First-principles data

compound; space group; case; theory; remark; site spin magnetisation (Voronoi-cell integration) [electrons]
orthorhombic hafnium(IV) oxide; Pca21, No. 29; C_O–V_O pair, charge +3, spin 1/2, on the O site with 3 Hf at a mean 2.10 Å and the O site with 4 Hf at a mean 2.18 Å, about C1 symmetry, nucleus: Hf with 6 O at 2.03 to 2.22 Å and 1 C at 2.32 Å, 2.32 Å from the atom with the most spin; r2SCAN on HSE06 geometries; the electron may be partly the host's own; 0.016